Fe2RuIr in I4/mmm, #139 by DFT-r2SCAN => energy of formation -0.09 eV/atom